Relaxed structures from a DFT study of interstitial O near the interface of SiO2 on the polar faces of 4H-SiC (model 3)

They can include metastable forms and reference structures, such as a clean host or a free molecule. Learned potentials proposed many of the starting structures, and made any amorphous part.

A periodic cell (C91H8O63Si119, charge +1, net moment 1 μB), relaxed in HSE06:
281
Lattice="11.0972 0 0 -0.4268 11.089 0 -0.2774 0.1456 26.3739" pbc="T T T"
C 4.123 4.486 0.612
C 3.278 7.474 0.593
C 8.036 0.78 0.68
C 5.032 1.517 0.708
C 10.133 3.004 0.737
C 7.137 3.756 0.684
C 5.511 9.636 0.686
C 0.043 0.046 0.755
C 1.961 2.174 0.753
C 1.158 5.212 0.752
C 9.3 5.959 0.799
C 6.315 6.701 0.768
C 0.337 8.163 0.798
C 8.515 8.972 0.821
C 2.415 10.403 0.837
Si 3.717 2.742 1.24
Si 9.776 1.255 1.278
Si 6.741 2.019 1.312
Si 0.731 3.488 1.341
Si 8.851 4.234 1.323
Si 5.85 4.972 1.306
Si 2.869 5.731 1.268
Si 8.032 7.196 1.35
Si 5.014 7.931 1.304
Si 4.191 10.875 1.284
Si -0.101 6.447 1.371
Si 2.034 8.649 1.374
Si 10.234 9.438 1.409
Si 7.178 10.174 1.37
Si 1.63 0.535 1.625
C 9.735 1.266 3.204
C 6.733 2.012 3.203
C 3.728 2.752 3.169
C 0.753 3.489 3.235
C 8.859 4.227 3.22
C 5.864 4.97 3.198
C 2.89 5.72 3.182
C 8.021 7.206 3.236
C 5.014 7.931 3.202
C 7.171 10.153 3.244
C 4.174 10.878 3.201
C -0.092 6.449 3.256
C 2.046 8.656 3.263
C 10.183 9.416 3.287
C 1.621 0.534 3.416
Si 6.306 0.289 3.843
Si 8.445 2.499 3.833
Si 5.442 3.246 3.816
Si 2.464 3.991 3.826
Si 7.581 5.465 3.833
Si 4.589 6.205 3.828
Si 6.728 8.422 3.845
Si 3.352 1.039 3.882
Si 0.317 1.783 3.903
Si 10.57 4.726 3.857
Si 1.617 6.934 3.867
Si 9.732 7.686 3.875
Si 3.749 9.159 3.857
Si 0.775 9.875 3.94
Si 8.886 10.643 3.868
C 6.309 0.285 5.739
C 8.444 2.501 5.736
C 5.45 3.246 5.72
C 2.47 3.99 5.734
C 7.585 5.464 5.734
C 4.595 6.206 5.729
C 6.73 8.417 5.742
C 3.34 1.036 5.771
C 0.329 1.777 5.786
C 10.579 4.729 5.755
C 1.62 6.94 5.763
C 9.728 7.684 5.768
C 3.749 9.163 5.755
C 0.772 9.89 5.814
C 8.878 10.638 5.763
Si 6.731 2.013 6.341
Si 8.871 4.232 6.348
Si 5.874 4.973 6.34
Si 1.622 0.543 6.391
Si 9.722 1.275 6.375
Si 3.75 2.764 6.362
Si 0.765 3.503 6.377
Si 2.896 5.71 6.367
Si -0.087 6.454 6.379
Si 8.017 7.189 6.358
Si 5.022 7.926 6.361
Si 2.051 8.659 6.4
Si 10.154 9.404 6.396
Si 7.164 10.14 6.357
Si 4.181 10.884 6.374
C 6.73 2.01 8.231
C 8.879 4.237 8.237
C 5.873 4.973 8.235
C 8.025 7.191 8.25
C 7.166 10.132 8.248
C 1.62 0.544 8.288
C 9.727 1.271 8.258
C 3.745 2.762 8.252
C 0.77 3.503 8.273
C 2.894 5.712 8.264
C -0.08 6.463 8.275
C 5.019 7.922 8.255
C 2.047 8.663 8.293
C 10.159 9.408 8.288
C 4.175 10.881 8.261
Si 8.016 0.772 8.847
Si 7.165 3.742 8.826
Si 5.015 1.525 8.864
Si 2.05 2.272 8.905
Si 10.155 2.997 8.865
Si 4.163 4.479 8.879
Si 1.192 5.229 8.902
Si 9.312 5.964 8.868
Si 6.315 6.701 8.851
Si 3.316 7.427 8.911
Si 0.342 8.184 8.93
Si 8.457 8.913 8.891
Si 5.455 9.646 8.87
Si 2.47 10.39 8.903
Si -0.517 11.133 8.905
C 8.012 0.763 10.725
C 7.168 3.745 10.703
C 6.325 6.704 10.737
C 5.008 1.524 10.756
C 2.051 2.28 10.817
C 10.152 2.988 10.759
C 4.155 4.48 10.786
C 1.188 5.232 10.805
C 9.328 5.966 10.766
C 3.307 7.421 10.824
C 8.473 8.913 10.803
C 5.454 9.637 10.759
C 2.469 10.394 10.801
C -0.516 11.137 10.812
C 0.348 8.197 10.854
Si 6.731 2.01 11.279
Si 8.879 4.236 11.308
Si 5.881 4.976 11.287
Si 1.624 0.547 11.418
Si 9.697 1.263 11.374
Si 3.763 2.764 11.449
Si 0.751 3.511 11.399
Si 8.039 7.179 11.361
Si 5.027 7.909 11.374
Si 7.163 10.131 11.362
Si 4.183 10.877 11.379
Si 2.879 5.697 11.47
Si -0.071 6.469 11.45
Si 2.061 8.687 11.481
Si 10.169 9.429 11.489
C 6.745 2 13.111
C 5.868 4.979 13.143
C 8.88 4.231 13.195
C 5.035 7.87 13.25
C 7.155 10.107 13.238
C 1.628 0.581 13.303
C 9.667 1.256 13.287
C 0.712 3.517 13.28
C 8.052 7.159 13.286
C 4.205 10.874 13.263
C 3.798 2.771 13.428
C 2.871 5.67 13.435
C -0.054 6.479 13.369
C 2.094 8.714 13.419
C 10.177 9.455 13.453
Si 8.394 2.518 13.742
Si 7.563 5.415 13.654
Si 6.334 0.309 13.776
Si 0.275 1.784 13.817
Si 6.738 8.365 13.812
Si 3.373 1.008 13.91
Si 5.611 3.271 13.851
Si 10.534 4.763 13.909
Si 4.625 6.145 13.88
Si 2.391 3.909 14.035
Si 1.655 6.995 14.036
Si 9.743 7.692 13.985
Si 3.866 9.153 13.954
Si 8.798 10.636 13.974
Si 0.827 9.989 14.056
O 6.445 0.488 15.39
O 0.083 1.864 15.42
O 7.938 2.864 15.361
C 6.806 3.543 15.383
O 6.723 8.211 15.43
O 3.43 0.832 15.529
O 10.22 4.858 15.522
O 4.861 5.897 15.481
H 9.664 7.649 15.462
O 4.254 9.118 15.577
O 8.475 10.68 15.599
O 2.049 3.617 15.655
O 1.746 7.196 15.669
O 1.025 10.242 15.695
H 6.601 4.001 16.343
Si 1.002 2.636 16.501
Si 5.578 8.712 16.469
Si 7.133 11.067 16.452
Si 2.404 0.16 16.59
Si 10.509 4.877 17.116
Si 4.692 6.038 17.082
Si 1.842 6.765 17.232
O 1.695 1.438 17.308
O 6.347 9.891 17.258
O 7.923 1.124 17.496
O -0.006 3.415 17.488
O 0.59 5.857 17.51
O 3.158 5.884 17.472
O 5.227 7.511 17.484
O 5.471 4.852 17.826
O 2.716 10.53 17.813
O 9.322 5.484 18.032
O 1.811 7.856 18.415
Si 7.596 1.634 18.971
O 7.011 3.141 18.953
Si 5.721 4.073 19.227
O 10.511 7.632 19.433
Si 2.58 10.521 19.432
Si 9.621 6.261 19.46
O 6.52 0.663 19.701
O 4.465 3.156 19.655
Si 0.906 8.213 19.73
O 8.984 1.603 19.796
O 1.155 9.822 19.836
O 3.83 9.603 19.918
O 8.17 6.684 20.002
O 3.061 0.927 20.063
O 6.017 5.184 20.351
O 10.399 5.158 20.369
O 5.861 7.838 20.504
Si 3.839 2.159 20.782
Si 6.776 6.541 20.793
Si 4.773 8.914 21.039
O 1.364 7.617 21.172
Si 6.274 0.578 21.312
Si 9.047 1.671 21.403
O 5.016 1.511 21.686
O 5.586 10.133 21.748
O 2.918 3.033 21.768
O 9.418 3.164 21.84
Si 10.352 4.473 21.833
O 10.116 0.636 22.012
O 7.595 1.22 21.988
O 3.81 8.116 22.047
O 2.784 5.686 22.098
Si 2.468 7.263 22.305
O 0.694 4.127 22.444
O 7.12 6.381 22.367
Si 2.293 4.241 22.633
O 9.64 5.536 22.795
O 8.768 9.615 23.279
Si 8.254 5.984 23.437
Si 9.508 11.045 23.458
O 2.028 7.586 23.867
O -0.119 11.034 24.124
O 2.706 4.181 24.213
O 8.667 7.26 24.316
Si 8.074 8.727 24.438
O 9.026 0.808 24.476
O 7.75 4.907 24.5
O 6.469 8.62 24.54
O 5.273 4.104 24.624
O 7.153 2.421 24.677
O 3.975 9.094 24.698
O 5.956 11.099 24.685
O 4.082 6.388 24.77
Si 3.916 4.807 25.115
Si 3.179 7.717 25.055
Si 7.594 0.982 25.201
Si 6.756 3.865 25.203
Si 5.394 9.665 25.204
Si 0.83 0.391 25.574
O 1.371 1.96 25.729
O 8.557 9.407 25.813
O 1.75 10.548 25.805
H 4.762 1.645 25.984
H 9.89 3.174 26.013
H 0.827 5.349 26.029
H 6.056 6.848 26.047
H 9.053 6.123 26.084
H 0.059 8.32 26.075

A periodic cell (C91H8O62Si119), relaxed in r2SCAN:
280
Lattice="11.0972 0 0 -0.4268 11.089 0 -0.2774 0.1456 26.3739" pbc="T T T"
C 4.122 4.486 0.594
C 3.268 7.476 0.584
C 0.033 0.044 0.741
C 8.029 0.778 0.66
C 5.026 1.516 0.691
C 1.955 2.175 0.746
C 10.126 3.003 0.724
C 7.135 3.754 0.671
C 1.15 5.211 0.738
C 5.506 9.635 0.669
C 9.294 5.958 0.789
C 6.309 6.699 0.753
C 0.329 8.164 0.785
C 8.506 8.973 0.811
C 2.411 10.401 0.834
Si 3.712 2.743 1.226
Si 9.767 1.254 1.267
Si 6.735 2.017 1.3
Si 0.722 3.488 1.33
Si 8.846 4.233 1.318
Si 5.848 4.971 1.296
Si 2.863 5.729 1.256
Si 8.025 7.195 1.337
Si 5.008 7.931 1.294
Si 4.185 10.874 1.274
Si -0.108 6.447 1.362
Si 2.024 8.649 1.368
Si 10.224 9.437 1.399
Si 7.17 10.175 1.361
Si 1.62 0.535 1.613
C 9.724 1.266 3.195
C 6.723 2.012 3.192
C 3.718 2.751 3.158
C 0.742 3.489 3.225
C 8.851 4.227 3.213
C 5.855 4.97 3.188
C 2.88 5.72 3.172
C -0.102 6.45 3.247
C 8.011 7.207 3.225
C 5.005 7.931 3.193
C 7.161 10.154 3.235
C 4.164 10.878 3.192
C 2.034 8.656 3.256
C 10.171 9.416 3.278
C 1.609 0.534 3.405
Si 6.296 0.289 3.843
Si 8.434 2.499 3.833
Si 5.432 3.245 3.814
Si 2.454 3.991 3.823
Si 7.572 5.465 3.833
Si 4.579 6.205 3.826
Si 6.718 8.423 3.844
Si 3.34 1.038 3.88
Si 0.306 1.783 3.902
Si 10.561 4.727 3.858
Si 1.606 6.934 3.866
Si 9.721 7.686 3.874
Si 3.738 9.16 3.856
Si 0.762 9.876 3.94
Si 8.874 10.643 3.869
C 6.296 0.285 5.739
C 8.431 2.502 5.735
C 5.437 3.246 5.717
C 2.457 3.99 5.731
C 7.572 5.466 5.732
C 4.582 6.207 5.726
C 6.716 8.419 5.74
C 3.324 1.036 5.768
C 0.314 1.777 5.785
C 10.567 4.73 5.754
C 1.606 6.941 5.761
C 9.715 7.685 5.766
C 3.734 9.165 5.754
C 0.756 9.891 5.814
C 8.864 10.638 5.763
Si 5.86 4.974 6.348
Si 1.606 0.543 6.403
Si 9.707 1.275 6.387
Si 6.718 2.013 6.351
Si 3.737 2.763 6.369
Si 0.752 3.504 6.386
Si 8.858 4.233 6.358
Si 2.882 5.711 6.373
Si -0.101 6.456 6.389
Si 8.003 7.191 6.367
Si 5.008 7.927 6.369
Si 2.035 8.66 6.409
Si 10.138 9.405 6.41
Si 7.151 10.14 6.371
Si 4.167 10.886 6.384
C 6.715 2.011 8.237
C 8.864 4.237 8.241
C 5.856 4.976 8.236
C 1.601 0.544 8.298
C 9.709 1.27 8.267
C 3.728 2.761 8.254
C 0.753 3.503 8.278
C 2.875 5.715 8.265
C -0.097 6.466 8.283
C 8.009 7.194 8.253
C 5.002 7.926 8.259
C 2.028 8.666 8.301
C 10.139 9.409 8.301
C 7.151 10.133 8.261
C 4.158 10.885 8.269
Si 7.149 3.744 8.844
Si 7.998 0.775 8.873
Si 5.002 1.53 8.883
Si 2.033 2.273 8.921
Si 10.137 2.995 8.885
Si 4.144 4.481 8.889
Si 1.173 5.23 8.916
Si 9.293 5.966 8.885
Si 6.3 6.705 8.866
Si 3.298 7.429 8.924
Si 8.438 8.909 8.922
Si 5.439 9.649 8.889
Si 2.454 10.393 8.922
Si 10.559 11.133 8.93
Si 0.322 8.189 8.952
C 7.148 3.752 10.71
C 6.306 6.712 10.741
C 7.989 0.767 10.752
C 4.994 1.533 10.774
C 2.034 2.279 10.831
C 10.133 2.984 10.77
C 4.131 4.483 10.781
C 1.165 5.233 10.817
C 9.309 5.969 10.772
C 3.286 7.425 10.835
C 8.447 8.902 10.836
C 5.435 9.645 10.774
C 2.452 10.398 10.818
C -0.541 11.136 10.839
C 0.325 8.205 10.879
Si 6.715 2.03 11.323
Si 8.86 4.241 11.338
Si 5.856 4.987 11.307
Si 1.602 0.548 11.444
Si 9.671 1.264 11.418
Si 0.728 3.507 11.419
Si 8.015 7.154 11.425
Si 5.01 7.913 11.39
Si 7.146 10.132 11.4
Si 4.167 10.887 11.402
Si 3.748 2.775 11.473
Si 2.859 5.695 11.481
Si -0.097 6.471 11.469
Si 2.042 8.69 11.505
Si 10.133 9.433 11.537
C 5.827 5.005 13.116
C 6.735 2.029 13.154
C 8.871 4.237 13.176
C 1.606 0.577 13.329
C 9.641 1.256 13.334
C 0.694 3.511 13.301
C 8.022 7.108 13.334
C 5.011 7.882 13.261
C 7.117 10.105 13.273
C 4.186 10.891 13.286
C 3.779 2.782 13.448
C 2.847 5.675 13.446
C -0.076 6.482 13.383
C 2.075 8.719 13.448
C 10.134 9.453 13.525
Si 6.314 0.34 13.801
Si 0.25 1.779 13.845
Si 8.4 2.555 13.808
Si 6.728 8.336 13.823
Si 3.355 1.024 13.925
Si 5.618 3.335 13.9
Si 10.501 4.759 13.905
Si 7.499 5.298 13.874
Si 4.609 6.149 13.873
Si 1.631 6.99 14.047
Si 9.699 7.669 14.022
Si 3.858 9.167 13.977
Si 2.374 3.911 14.053
Si 0.797 9.986 14.088
Si 8.726 10.655 14.104
C 7.001 3.919 15.278
O 6.476 0.517 15.417
O 8.033 2.946 15.389
O 6.723 8.172 15.441
O 3.417 0.845 15.549
O 0.085 1.834 15.457
O 10.251 4.876 15.533
O 4.833 5.953 15.489
H 9.659 7.618 15.505
O 4.273 9.155 15.6
O 2.032 3.622 15.685
O 1.73 7.174 15.689
O 1.008 10.24 15.733
H 6.701 4.219 16.27
Si 7.301 11.031 16.303
Si 0.994 2.63 16.53
Si 5.61 8.74 16.478
Si 2.401 0.164 16.607
Si 10.509 4.872 17.123
Si 4.706 6.076 17.091
Si 1.849 6.742 17.246
O 6.478 9.899 17.2
O 8.182 1.015 17.424
O 1.696 1.437 17.351
O -0.029 3.403 17.514
O 3.177 5.884 17.507
O 5.225 7.558 17.513
O 0.604 5.829 17.567
O 5.511 4.904 17.831
O 2.735 10.517 17.811
O 9.317 5.497 18.033
O 1.823 7.862 18.411
Si 7.716 1.582 18.848
O 7.057 3.064 18.771
Si 5.804 4.018 19.148
O 10.52 7.649 19.432
Si 2.608 10.506 19.426
Si 9.64 6.269 19.453
O 6.641 0.614 19.609
O 4.535 3.112 19.587
Si 0.924 8.209 19.726
O 9.06 1.646 19.757
O 3.866 9.583 19.899
O 1.184 9.816 19.857
O 8.203 6.7 20.029
O 3.083 0.916 20.052
O 6.155 5.052 20.342
O 10.43 5.165 20.357
O 5.825 7.718 20.504
Si 3.906 2.14 20.732
Si 6.805 6.464 20.792
Si 4.804 8.874 21.015
Si 6.356 0.533 21.215
O 1.375 7.589 21.164
Si 9.092 1.684 21.364
O 5.089 1.455 21.601
O 3.019 3.039 21.739
O 5.682 10.083 21.668
O 9.45 3.173 21.843
Si 10.397 4.477 21.818
O 7.645 1.201 21.935
O 10.153 0.641 21.99
O 2.845 5.691 22.087
O 3.814 8.15 22.059
Si 2.487 7.263 22.298
O 0.754 4.111 22.393
O 7.139 6.323 22.375
Si 2.354 4.233 22.598
O 9.703 5.543 22.798
O 8.739 9.625 23.251
Si 8.299 5.964 23.434
Si 9.503 11.047 23.431
O 2.017 7.579 23.855
O -0.129 11.006 24.113
O 2.739 4.166 24.188
O 8.675 7.263 24.301
O 9.028 0.827 24.448
Si 8.06 8.724 24.413
O 7.828 4.872 24.504
O 6.452 8.596 24.517
O 5.311 4.161 24.597
O 7.121 2.411 24.658
O 3.958 9.104 24.684
O 5.966 11.081 24.653
O 4.079 6.403 24.756
Si 3.164 7.724 25.048
Si 3.932 4.818 25.099
Si 7.592 0.977 25.178
Si 6.778 3.868 25.192
Si 5.388 9.657 25.186
Si 0.819 0.382 25.559
O 1.359 1.957 25.699
O 8.539 9.424 25.784
O 1.742 10.537 25.784
H 4.757 1.644 25.965
H 9.881 3.174 25.999
H 0.817 5.351 26.012
H 6.05 6.845 26.032
H 9.052 6.118 26.074
H 0.05 8.32 26.061
